Computed values

[r2SCAN on HSE06 geometries] c-BN, antisite B on the N sublattice, charge state 0, S = 1, approximately Cs symmetry (remark: the ground state is unsure): N↑ − N↓ summed over all B atoms = 1.49 electrons, N↑ − N↓ summed over all N atoms = 0.51 electrons